When the neutral titanium vacancy (site 4 of 4) in Ti4WAl2C3 (space group R3m) (40-atom cell, from the pure elements) is calculated with HSE06 hybrid DFT (remark: doubtful: it includes the strain energy of another functional's geometry), the defect formation energy is 5.7 eV.
We ran DFT (PBEsol) on the neutral sodium vacancy (13-fold site) in Na5GaGe2 (space group P2_1/m) (32-atom cell, from the pure elements) and found that its defect formation energy is 1.0 eV.